DFT results

tetragonal cadmium diphosphide, V_{P} center, site 8b at 0.02 0.02 0.63 | HSE06 hybrid DFT (remark: further charges may be stable) | transition level above valence band (+1/0) 0.90 eV | transition level below conduction band (+1/0) 1.24 eV | transition level above valence band (0/-1) 1.09 eV | transition level below conduction band (0/-1) 1.05 eV
calcite-type indium borate (R-3c, no. 167), Inᵢ center | r2SCAN with HSE06 band edges (remark: further charges may be stable) | transition level above valence band (+3/+2) 3.08 eV | transition level below conduction band (+3/+2) 1.62 eV | transition level above valence band (+2/+1) 3.21 eV | transition level below conduction band (+2/+1) 1.49 eV